Q: What does rSCAN give for S on the N site (S_N) (site 1 of 2) in NNbTa (space group P31m) (1 out of 9)?
A: The density of states within about 0.4 eV of the Fermi energy is 0.440 states/eV per atom.

Task: estimate the rev-vdW-DF2 result for a neutral Si-on-Ge antisite (site 2 of 4) in Pt2GeSi (space group Pm) (32-atom cell).
Answer: density of states within about 0.4 eV of the Fermi energy 0.267 states/eV per atom

Q: What does DFT-PBEsol give for a neutral Ga interstitial (Gaᵢ) in AsGa₃Sb₂ (space group P3m1) (supercell of 24 atoms)?
A: The density of states within about 0.4 eV of the Fermi energy is 0.131 states/eV per atom.

Task: estimate the PBE+D3(BJ) result for 4Hc-Se₂Ta (remark: doubtful).
Answer: density of states within about 0.4 eV of the Fermi energy 0.654 states/eV per atom

Task: estimate the DFT (LDA) result for Ni on the Co site (Ni_Co) in fluorite-type CoSi₂ (space group Fm3̄m) (1 out of 8).
Answer: density of states within about 0.4 eV of the Fermi energy 0.291 states/eV per atom

Q: What does AM05 give for BaAlSi (space group P-6m2)?
A: The density of states within about 0.4 eV of the Fermi energy is 0.534 states/eV per atom.

Q: What does DFT-PBEsol give for a neutral In interstitial (Inᵢ) in In (space group R3̄m) (supercell of 27 atoms) (remark: doubtful: the cell, or its vacuum, may be too small for this result)?
A: The density of states within about 0.4 eV of the Fermi energy is 0.468 states/eV per atom.

Q: What does DFT-PBE give for Ga on the Cu site (Ga_Cu) in a sheet of CuO₂Sn (25% Ga substitution) (remark: doubtful: the average over energy may be far from the value at the Fermi level itself, and can even change the other way)?
A: The density of states within about 0.4 eV of the Fermi energy is 0.173 states/eV per atom.

Task: estimate the WC result for CdSe (space group Fm3̄m) (remark: doubtful).
Answer: density of states within about 0.4 eV of the Fermi energy 0.193 states/eV per atom

Task: estimate the DFT-PBEsol result for LiCa (space group P4/mmm).
Answer: density of states within about 0.4 eV of the Fermi energy 0.915 states/eV per atom, unscreened plasma energy averaged over polarisation directions 5.367 eV, Drude plasma frequency for light polarized in the basal plane 5.361 eV, Drude ħω_p (c-axis component) 5.378 eV, mean ρ_0 × λ over crystal directions 11.11 10⁻¹⁶ Ω m² and basal-plane ρλ 11.15 10⁻¹⁶ Ω m²

Task: estimate the DFT-PBEsol result for GePt₃Si (space group Cmcm).
Answer: density of states within about 0.4 eV of the Fermi energy 0.365 states/eV per atom and excess enthalpy over a mechanical mixture of Cmcm Pt₃Ge₂ and Cmcm Pt₃Si₂ -11.43 meV/atom

Q: What does DFT-PBEsol give for C on the Si site (C_Si) (next to 2 Ni, 4 Pd and 4 Si) in NiPdSi₂ (space group Pmm2) (6.25% C substitution)?
A: The density of states within about 0.4 eV of the Fermi energy is 0.294 states/eV per atom.

Task: estimate the revTPSS result for neutral H at an interstitial site (Hᵢ) in B1 NSc (supercell of 32 atoms).
Answer: density of states within about 0.4 eV of the Fermi energy 0.066 states/eV per atom

Q: What does DFT-PBE give for P on the S site (P_S) (5-fold site) in CuS (space group Cmcm) (5.56% P substitution)?
A: The density of states within about 0.4 eV of the Fermi energy is 0.392 states/eV per atom.

Q: What does MS2 give for Co₄NbTi (space group F4̄3m)?
A: The density of states within about 0.4 eV of the Fermi energy is 1.325 states/eV per atom.

Task: estimate the DFT-PBEsol result for Al₆NbTi (space group Cmmm).
Answer: density of states within about 0.4 eV of the Fermi energy 0.325 states/eV per atom and excess enthalpy over a mechanical mixture of I4/mmm NbAl₃ and I4/mmm TiAl₃ 1.058 meV/atom